| Compound | Space group | System | Theory | Remark | Result |
|---|---|---|---|---|---|
| (101) GdMg surface | P4/mmm, No. 123 | - | DFT-r2SCAN | on (101), next to Gd | r²SCAN barrier height ΔE‡ for dissociating adsorbed CH₄ 0.90 eV; ΔE‡_diss from CH₄(g) (r²SCAN) 0.717 eV; r2SCAN transition-state energy for CH₄ dissociation 0.72 eV |
| Sr7Mg16NiO24 | P1 | - | PBE0 | the magnetic order is undecided | max. atomic moment 1.61 Bohr magnetons; magnetization 0.04 T |
| TiMoTc2 | Fm-3m | (311) surface | r2SCAN+rVV10 | - | vacuum work function 3.93 eV |
| (101) AgCsSn₃ surface | I4mm, No. 107 | - | r2SCAN+rVV10 | - | surface energy 0.55 J m-2 |
| (101̄3) N₄Ti₅ surface | P3̄m1, No. 164 | - | DFT-r2SCAN | - | surface energy 1.64 J m-2 |
| rocksalt InP | Fm3̄m, No. 225 | Nᵢ | DFT-r2SCAN | sensitive to the k-mesh | single-atom nitrogen binding energy in the host -0.56 eV |
| O₅SiW | Cc, No. 9 | - | DFT-r2SCAN | - | shear modulus 47 GPa; Young's modulus 114 GPa |
| La2GaN3 | C2/c | - | DFT-r2SCAN | - | net spin moment 0.00 μ_B/atom |